First-principles data

MgCsCl3 (No. 194) / GGA-PBEsol / density: 3.176 g/cm³ / mean distance to the nearest neighbour: 2.713 Å / lattice constant a: 7.195 Å / lattice constant c: 6.147 Å / mean distance from the Mg site to its 6 nearest neighbours: 2.492 Å; vs observed: density = 3.07 g/cm³ (hexagonal, CsNiCl3 type, single crystal, directly measured density), a = 7.269, c = 6.187 Å (hexagonal, CsNiCl3 type, single crystal, X-ray diffraction)